Simulation summary

When P substituting for Si at the (114)[1-10] symmetric tilt grain boundary in C11b MoSi2 (one solute atom per 0.81 nm²) is calculated with RPBE (remark: not checked against measurements), the E_seg at the most stable segregation site, relative to a substitutional site in bulk MoSi2 (negative if bound) is -0.39 eV.